First-principles data

## reaction SnHBr2(g) + e⁻ → SnHBr⁻(g) + Br(g)
CCSD(T)//ωB97X-D3(BJ) results
remark: not checked against measurements
0 K thermochemical limit for the reaction: 0.37 eV

## the gas-phase dissociative electron attachment e⁻ + C2F5Cl → CF2ClCF2 + F⁻, parent molecule: chloropentafluoroethane
ωB97M-V//ωB97X-D3(BJ) results
remark: not checked against measurements
0 K thermochemical limit for the reaction: 1.99 eV